With RPBE, we obtain for SnSi2CGe2 in I-4m2 a calculated bandgap energy of 0.0 eV.
With DFT-PBEsol, we obtain for PbSi3C4 in Amm2 (remark: without LO-TO splitting) an ω_max(Γ) of 854 cm⁻¹.
With PET-MAD-S 1.6 (machine-learned potential), we obtain for Ru2TaTi in P4/mmm, tetragonal ((110) biaxial strain, ε_∥ = +2%, ε_⊥ = 0) a strain-induced change in total energy of 13.40 meV per atom and a mean in-plane stress (negative in compression) of 6.761 GPa.
With SevenNet-0 (machine-learned potential), we obtain for In2AgRhBa in I4mm, tetragonal (remark: doubtful: it relaxed to a cell whose proportions differ from the given one's by over 8%) a bulk elastic modulus of 52 GPa.
With GLLB-SC, we obtain for BaI2 in P-3m1, trigonal a calculated minimum vertical band gap of 6.628 eV.
With DFT-PBEsol, we obtain for TiZr2HfSe8 in P-4m2, tetragonal (remark: doubtful: the gap is so narrow that the bands may be crossed or inverted) a calculated bandgap energy of 0.1 eV.
Calculations on Cd2SeTe in R3m, rhombohedral (-2% isotropic strain within the (0001) plane) with PET-OMAD-S (machine-learned potential) yield a lowest optical phonon frequency at Γ (imaginary shown as negative) of 26.63 cm⁻¹.
With HSE06@PBE, we obtain for GaAlN2 in P3m1 (+1.5% biaxial strain in the (0001) plane) a calculated minimum vertical band gap of 3.809 eV.
Calculations on AlGaAsSb in R3m, rhombohedral (+2% isotropic strain within the (0001) plane) with DFT-PBE yield a unit cell dimension a of 4.307 Å, a cell parameter along the c axis of 20.57 Å, a mass density of 4.422 g cm⁻³, an avg. NN distance r_NN of 2.567 Å, a shortest bond length from Sb to its first coordination sphere of 2.658 Å and a longest center-to-vertex distance in the Sb coordination polyhedron of 2.692 Å.
With Stillinger-Weber (force field), we obtain for HgCd4Te5 in P3m1, trigonal (remark: without LO-TO splitting) an ω_max(Γ) of 204 cm⁻¹.
Calculations on GaIn2SeS3 in P3m1, trigonal (at a pressure of 6 GPa) with PBE+D3(BJ) yield a unit cell dimension a of 3.791 Å, a cell parameter along the c axis of 12.36 Å, a mass density of 5.124 g cm⁻³, an avg. NN distance r_NN of 2.430 Å, a shortest bond length from In to its first coordination sphere of 2.483 Å and a longest center-to-vertex distance in the In coordination polyhedron of 2.720 Å.
With vdW-DF2, we obtain for Al2Pt9Ge in P-3m1, trigonal (using the Ni9Al2Ge cell parameters) an electronic DOS in a window of about ±0.4 eV centered on the Fermi energy of 0.295 states/eV per atom.